First-principles data

| crystal | space group | case | theory | remark | result |
|---|---|---|---|---|---|
| As₂CLi₂ | No. 139 | - | DFT-r2SCAN | - | hole conductivity effective mass (directional harmonic mean) 0.282 mₑ |
| LiTe₂Y | No. 166 | - | r2SCAN+rVV10 | - | hole conductivity effective mass (directional harmonic mean) 0.401 mₑ |
| Al₂O₇Rb₂Sb₂ | No. 164 | using the K₂Sb₂Al₂O₇ cell parameters | rev-vdW-DF2 | doubtful | hole conductivity effective mass (directional harmonic mean) 1.896 mₑ |
| AsB₂Sb | No. 160 | uniaxially strained by +1.5% along [0001], zero transverse strain | mBJ | - | hole conductivity effective mass (directional harmonic mean) 0.247 mₑ |
| ordered K₀.₂₅Li₀.₇₅I | No. 221 | - | PBE+D3(BJ) | - | hole conductivity effective mass (directional harmonic mean) 0.738 mₑ; Hill shear modulus 11.99 GPa; E_Hill 29.77 GPa; highest Γ-point phonon frequency of the simulation cell 207.4 cm^-1; Hill-averaged Poisson ratio 0.241; vL (polycrystal) 3.049 km/s |
| C₂SiZr | No. 156 | - | DFT-PBEsol | doubtful | hole conductivity effective mass (directional harmonic mean) 0.357 mₑ |
| rock-salt sodium bromide | - | (110) plane strained biaxially by -1.5% | WC | - | hole conductivity effective mass (directional harmonic mean) 0.994 mₑ |
| fluorite cadmium fluoride | No. 225 | +2.4% biaxial strain parallel to (001), zero out-of-plane strain | DFT (LDA) | doubtful | hole conductivity effective mass (directional harmonic mean) 2.666 mₑ |